crystalline YF₃ (space group Pnma), etch reaction YF3(s) + 2 Hhfac(g) → YF(hfac)2(g) + 2 HF(g) / rev-vdW-DF2//r²SCAN+rVV10 (remark: only r2SCAN+rVV10 has a lab check's verdict) / overall reaction energy, normalized per atom removed: 2.91 eV
aqueous conversion of [Y(HO2)(OH)(H2O)5]⁺ (distorted dodecahedral, singlet, ligand bound by 1 O and 1 OH, protonated at coordinated O) to [Y(HO2)(OH)(H2O)4]⁺ (pentagonal bipyramidal, singlet, ligand bound by 1 O and 1 OH, protonated at coordinated O), balanced by liquid water; ligand, in any protonation state: peroxide / ωB97M-V/SMD//B3LYP-D4 with no outer waters (remark: not checked against measurements) / standard Gibbs free energy change at 25 °C: -1.9 kJ/mol